{"formula": "tin iodide (SnI₂)", "sg": "P3m1", "case": "+3.38% shear strain between [0001] and [1-100]", "xc": "DFT (LDA)", "energy relative to the unstrained cell [meV/atom]": 1.459, "shear stress [GPa]": 0.358}